Calculated properties

Calculations on the (11-20) surface of GaAl3N2P2 (P3m1) (3.5 Å film) with GAM yield an electron affinity of 2.87 eV. With r²SCAN, we obtain for Zn substituting for Al in LaYAl2 (Fm-3m) (1 in 16) a substitution energy of 0.06 eV. Calculations on cubic magnesium dioxide (Pa3̄) with r²SCAN yield a volume of 9.4 Å³/atom. With GGA-PBEsol, we obtain for an Ir substitutional on Mg in antifluorite dimagnesium germanide (1 out of 32) (remark: doubtful: the moment doesn't fit the electron count, so bands are partly filled on this k-mesh) a net spin moment of the cell of 1.658 μB and a largest spin moment on one atom of 0.461 μB. Calculations on a slab model of the (110) surface of VPt₈ (t ≈ 12 Å, outermost Pt atoms replaced with Pd) with HSE yield a density of states within about 0.2 eV of the Fermi level of 0.774 states/eV per atom. With r2SCAN+D4, we obtain for a Cd substitutional on Zn in tetragonal SrCa₂Zn₂ (P4/mbm) (1 out of 12) a density of states within about 0.4 eV of the Fermi level of 0.724 states/eV per atom. With SevenNet-l3i5 (machine-learned potential), we obtain for monoclinic K₂Cd₂STeSe (Cm) an energy of formation of -0.87 eV/atom. Calculations on CuIn4AlSe8 (P-42m) with r²SCAN yield a theoretical widest gap near the Fermi level of 0.607 eV and a theoretical gap between filled and empty levels of 0.607 eV. Calculations on a neutral Co monovacancy (6-fold site) in monoclinic Hf₂Co₃Si₄ (P2₁/c) (36 atoms per supercell, pure elements as reference) with SevenNet-l3i5 (machine-learned potential) yield a defect formation energy of 1.92 eV. With SCAN+rVV10, we obtain for zircon gadolinium orthovanadate a theoretical widest gap near the Fermi level of 3.261 eV and a theoretical gap between filled and empty levels of 3.261 eV. With vdW-DF2, we obtain for the (1 0 0) surface of tetragonal ordered Zr₀.₇₅Ti₀.₂₅N (I4/mmm) (11.2 Å thick) a work function of 2.89 eV. With HISS, we obtain for the (1 0 0) surface of tetragonal SrTe₃ (P4̄2₁m) (11.6 Å thick) a theoretical band gap of 1.60 eV. Calculations on the (10-10) surface of β-Nb2C (P-31m) (10.9 Å film) with r2SCAN+SOC yield a work function of 3.52 eV. Calculations on Ni5AuInCo (Immm) with r²SCAN yield a volume of 12.7 Å³/atom. With r²SCAN, we obtain for an Al substitutional on Te in trigonal InSiTe₃ (P3̄1m) (1 out of 18) (remark: doubtful: it includes the strain energy of another functional's geometry) a substitution energy of 1.85 eV. With r²SCAN, we obtain for the (1 0 0) surface of tetragonal MoFeRhNi (I4̄m2) (3.6 Å thick) (remark: doubtful: it includes the strain energy of another functional's geometry) a surface energy of 2.67 J/m2.